ordered WS1.5Se0.5 (P3m1), iodine on the selenium site, 1 in every 4 substituted; rev-vdW-DF2; ΔE_sub 1.85 eV
c-BP; PBE+D3(BJ); calculated band gap 1.29 eV [observed: band gap 2.0 eV (298 K)]
SnCSi6 (Pm); GFN1-xTB (tight binding); mean atomic volume 19.5 A^3/atom
ordered Ge0.5Si2.5N4 (Pm), antimony on the silicon site (site 5 of 5), 20% Sb substitution; r²SCAN+D3(BJ); total spin moment ms of the cell 0.998 μB; largest atomic spin magnetic moment 0.285 μB
MgZrRuGa (F-43m); PBEsol; c44 69.38 GPa; Poisson's ratio (Voigt–Reuss–Hill average) 0.358; vL (polycrystal) 5.106 km s⁻¹; polycrystalline transverse sound velocity 2.403 km s⁻¹; θD^el 315.6 K
AgBiS2(11-20) (R-3m), 4.0 Å slab; PBE; electron affinity 3.40 eV
Na4H3F(110) (P4/mmm), 4.7 Å slab; PBEsol+D3(BJ); electron affinity 0.95 eV
WZ InP(11-20), 8.4 Å slab; PBEsol+D3(BJ) (remark: doubtful: it includes the strain energy of another functional's geometry); γ_surf 0.85 J/m² [observed: InP (F-43m): surface energy 0.86 J/m² (single crystal, (110) face, indentation bend fracture)]